DFT results

compound  symmetry  case  functional  mean atomic volume [Å³/atom]
AlGa5As4Sb2  No. 156  -  CAM-B3LYP+SOC  24.8
chalcopyrite-type ZnSiP2  -  uniaxial [100] strain of +0.8%  r²SCAN  18.9